DFT results

[hybrid DFT (HSE06)] Mn-Co-Zn compound Mn2CoZn (P4mm, tetragonal): total magnetic moment per atom = 2.67 μB/atom
[DFT (PBEsol)] hafnium zirconium vanadium nitride HfZr2VN4 (I4/mmm, tetragonal) (remark: not the ground state): total magnetic moment per atom = 0.19 μB/atom
[r2SCAN+SOC] CoAlGe (P4/nmm), +1% biaxial strain in the (110) plane: total magnetic moment per atom = 0.19 μB/atom
[r2SCAN+rVV10] Ag2CoSnS4 (I-42m), +1.6% biaxial strain in the (100) plane: total magnetic moment per atom = 0.00 μB/atom
[optPBE-vdW] Mn2Pb2S3Te (Pm, monoclinic): total magnetic moment per atom = 0.00 μB/atom
[LAK] iron palladium (FePd) (I4_1/amd, tetragonal), biaxially strained by +1% in the (001) plane: total magnetic moment per atom = 1.74 μB/atom; vs observed: unstrained FePd (disordered fcc, Fm-3m): saturation moment per atom 1.5 μB (298 K, atomically disordered)
[vdW-DF2] Ti2Ta3CN4 (P-6m2, hexagonal): total magnetic moment per atom = 0.05 μB/atom
[hybrid DFT (HSE06)] potassium titanium hydride K2TiH5 (P4/mmm, tetragonal): total magnetic moment per atom = 0.00 μB/atom
[PBEsol+SOC] manganese copper antimonide MnCu2Sb (Fm-3m, cubic): total magnetic moment per atom = 0.97 μB/atom
[DFT (r2SCAN)] manganese cobalt germanide Mn3Co4Ge (I4/mmm, tetragonal), biaxially strained by +1.6% in the (100) plane: total magnetic moment per atom = 1.64 μB/atom
[DFT (r2SCAN)] silver manganese gallium telluride AgMn2GaTe4 (I-42m, tetragonal), lattice parameters set to AgMn2InTe4 values: total magnetic moment per atom = 0.00 μB/atom
[r2SCAN+rVV10] manganese aluminum boride MAB phase, uniaxial strain ∥ [100]: +2%: total magnetic moment per atom = 0.18 μB/atom
[r2SCAN+rVV10] ε-tricobalt nitride: total magnetic moment per atom = 0.92 μB/atom
[DFT-LDA] L10 NiMn: total magnetic moment per atom = 0.00 μB/atom
[optB86b-vdW] Co-Zn-Ga-Sn compound Co6ZnGaSn4 (P6/mmm, hexagonal): total magnetic moment per atom = 0.26 μB/atom
[HSEsol] titanium zirconium molybdenum nitride TiZr2MoN4 (P3m1, trigonal), lattice parameters set to TiNb2MoN4 values: total magnetic moment per atom = 0.20 μB/atom
[MS-B86bl] vanadium hafnium sulfide VHfS4 (P-6m2, hexagonal): total magnetic moment per atom = 0.17 μB/atom
[DFT (r2SCAN)] Heusler Co2MnGa (Fm-3m): total magnetic moment per atom = 1.09 μB/atom; vs observed: saturation moment per atom 1.01 μB (L21, spontaneous magnetisation at 4.2 or 5 K)
[LDA+U] β-ErH2 (Fm-3m), -1% biaxial strain in the (110) plane: total magnetic moment per atom = 0.98 μB/atom
[hybrid DFT (HSE06)] thallium nickel fluoride TlNiF6 (R-3, rhombohedral): total magnetic moment per atom = 0.12 μB/atom
[LDA+SOC] Mn-Cu-In compound MnCu4In (F-43m, cubic): total magnetic moment per atom = 0.66 μB/atom
[LDA+U] PbMnF6 (R-3m): total magnetic moment per atom = 0.38 μB/atom
[DFT (r2SCAN)] potassium hexafluoroosmate(V) (KOsF6) (R-3, rhombohedral): total magnetic moment per atom = 0.38 μB/atom
[hybrid DFT (HSE06)] RuSrTeO6 (P312, trigonal), pressure: 5 GPa: total magnetic moment per atom = 0.22 μB/atom